First-principles data

| Formula | Space group | measured | Method | Electronic permittivity | Refractive index | Birefringence | Reflectance below the gap | Electronic polarisability [Å³ per formula unit] |
|---|---|---|---|---|---|---|---|---|
| h-MgO | P63/mmc | MgO (Fm-3m): electronic permittivity 3.01 (single crystal, two-oscillator Lorentz fit, IR reflectance dispersion analysis), refractive index 1.74 (at 589 nm) | HSE06 | 2.75 | 1.66 | 0.008 | 0.061 | 1.94 |
| CoSn$_2$O$_5$ | Cmcm | - | HSE06 | 3.72 | 1.93 | 0.062 | 0.101 | 11.9 |